First-principles data

compound	system	method	remark	monolayer thickness (from the uncoated surface's top atom to the molecules', not counting H) [Å]
pristine m-HfO2(-111)	ordered monolayer of the thiol C11H25NS (R-SH → RS* + H*, R = 11-aminoundecyl, H* on a surface anion), 4.58 molecules/nm², 2 per cell	rev-vdW-DF2	this kind of calculation missed its lab check; protons moved, so the layer isn't quite the equation's product	13.1
bare Cu(100)	ordered monolayer of the phosphonic acid C10H6F17O3P (R-PO(OH)2 → RPO3H* + ½ H2, R = 1H,1H,2H,2H-perfluorodecyl), 2.63 molecules per nm², 1 per cell	rev-vdW-DF2	this kind of calculation missed its lab check	12.3